First-principles data

* polar o-ZrO2 co-doped on the cation sublattice with Ca (6.25%) and Nb (12.5%), zero pressure, single Zr26Nb4Ca2O64 SQS realization, uniform (no nucleation or domain walls) switching via Pbcm with through-plane O displacement past the cations: DFT (LDA) (remark: the same calculation in r2SCAN+rVV10 missed its lab check; real films switch at far lower fields) homogeneous-switching coercive field from the path's steepest slope, forward 15.0 MV/cm, intrinsic switching field from the maximum slope of the energy path, backward 17.1 MV/cm
* polar o-ZrO2 co-doped on the cation sublattice with Ge (6.25%) and Ti (6.25%), σ = 0, Zr28Ge2Ti2O64 SQS (one configuration), homogeneous P reversal through P4_2/nmc: DFT (r2SCAN) (remark: the same calculation in r2SCAN+rVV10 missed its lab check; the polar phase is strongly distorted; real films switch at far lower fields) homogeneous-switching coercive field from the path's steepest slope, forward 10.3 MV/cm, intrinsic switching field from the maximum slope of the energy path, backward 5.3 MV/cm
* wurtzite ZnO alloyed with Na and Al at 25% and 25% of the cation sites, respectively, zero pressure, single Zn24Na12Al12O48 SQS realization, uniform (no nucleation or domain walls) switching through the layered hexagonal structure: DFT-PBEsol (remark: the same calculation in r2SCAN+rVV10 missed its lab check; real films switch at far lower fields) homogeneous-switching coercive field from the path's steepest slope, forward 15.3 MV/cm, intrinsic switching field from the maximum slope of the energy path, backward 16.2 MV/cm
* Pca2₁ Hf0.5Zr0.5O2 with 6.25% Lu on cation sites, compensated by vacancies on 1.56% of O sites, biaxially strained (+2%) (111) film, single Hf15Zr15Lu2O63 SQS, coherent polarization reversal by exchange of the polar and nonpolar spacer layers: DFT-PBEsol (remark: the same calculation in r2SCAN+rVV10 missed its lab check; real films switch at far lower fields) homogeneous-switching coercive field from the path's steepest slope, forward 7.5 MV/cm, intrinsic switching field from the maximum slope of the energy path, backward 6.8 MV/cm
* wurtzite GaN with Ca on 8.33% of the cation sites and Zr on 8.33% of the cation sites, (0001) film at +2% biaxial strain, one quasi-random Ga40Ca4Zr4N48 cell, uniform polarization reversal through the layered hexagonal structure: DFT-PBEsol (remark: the same calculation in r2SCAN+rVV10 missed its lab check; real films switch at far lower fields) homogeneous-switching coercive field from the path's steepest slope, forward 26.4 MV/cm, intrinsic switching field from the maximum slope of the energy path, backward 25.7 MV/cm
* Pca2₁ HfO2 with 6.25% Ag on cation sites, compensated by vacancies on 4.69% of O sites, σ = 0, Hf30Ag2O61 SQS (one configuration), homogeneous P reversal through P4_2/nmc: DFT (LDA) (remark: the same calculation in r2SCAN+rVV10 missed its lab check; the tetragonal structure is no minimum here, so the path may pass by others; real films switch at far lower fields) homogeneous-switching coercive field from the path's steepest slope, forward 9.4 MV/cm, intrinsic switching field from the maximum slope of the energy path, backward 5.7 MV/cm
* Pca2₁ Hf0.5Zr0.5O2 with 6.25% Er on cation sites, compensated by vacancies on 1.56% of O sites, (111) layer under equibiaxial strain of -2%, one Hf15Zr15Er2O63 special quasi-random cell, domain-wall-free switching through Pbcm with oxygen displaced across the cation layers: DFT (LDA) (remark: the same calculation in r2SCAN+rVV10 missed its lab check; real films switch at far lower fields) homogeneous-switching coercive field from the path's steepest slope, forward 16.7 MV/cm, intrinsic switching field from the maximum slope of the energy path, backward 15.3 MV/cm
* polar o-HfO2 co-doped on the cation sublattice with Y (6.25%) and Ta (6.25%), biaxially strained (0%) (001) film, single Hf28Y2Ta2O64 SQS, coherent polarization reversal by exchange of the polar and nonpolar spacer layers: DFT (r2SCAN) (remark: the same calculation in r2SCAN+rVV10 missed its lab check; real films switch at far lower fields) homogeneous-switching coercive field from the path's steepest slope, forward 14.9 MV/cm, intrinsic switching field from the maximum slope of the energy path, backward 13.4 MV/cm
* polar orthorhombic (Pca21) ZrO2 with uncompensated vacancies on 1.56% of the O sites, (001) film at +2% biaxial strain, Zr32O63 cell, uniform polarization reversal with the polar and spacer layers swapping roles: DFT (LDA) (remark: the same calculation in r2SCAN+rVV10 missed its lab check; real films switch at far lower fields) homogeneous-switching coercive field from the path's steepest slope, forward 28.5 MV/cm, intrinsic switching field from the maximum slope of the energy path, backward 25.6 MV/cm
* polar orthorhombic (Pca21) ZrO2 with La on 6.25% of the cation sites and compensating vacancies on 1.56% of the O sites, (001) film at +1% biaxial strain, one quasi-random Zr30La2O63 cell, uniform polarization reversal through the tetragonal structure: r2SCAN+rVV10 (remark: this method missed its lab check; the tetragonal structure is distorted; real films switch at far lower fields) homogeneous-switching coercive field from the path's steepest slope, forward 11.4 MV/cm, intrinsic switching field from the maximum slope of the energy path, backward 6.2 MV/cm
* cation–anion codoped Pca2₁ ZrO2 (Al on 6.25% of cation sites, H on 3.12% of anion sites), zero pressure, single Zr30Al2O62H2 SQS realization, uniform (no nucleation or domain walls) switching via Pbcm with through-plane O displacement past the cations: DFT (LDA) (remark: the same calculation in r2SCAN+rVV10 missed its lab check; real films switch at far lower fields) homogeneous-switching coercive field from the path's steepest slope, forward 13.9 MV/cm, intrinsic switching field from the maximum slope of the energy path, backward 12.9 MV/cm
* polar orthorhombic (Pca21) HfO2 with N on 3.12% of the anion sites and compensating vacancies on 1.56% of the O sites, (111) film at -2% biaxial strain, Hf32O61N2 cell, uniform polarization reversal with oxygen crossing the cation planes, through Pbcm: DFT (LDA) (remark: the same calculation in r2SCAN+rVV10 missed its lab check; real films switch at far lower fields) homogeneous-switching coercive field from the path's steepest slope, forward 20.8 MV/cm, intrinsic switching field from the maximum slope of the energy path, backward 20.9 MV/cm